r2SCAN+rVV10 run on C12H15Cl2NO4 [P-1, #2] finished: energy spacing of the two uppermost valence bands = 0.02 eV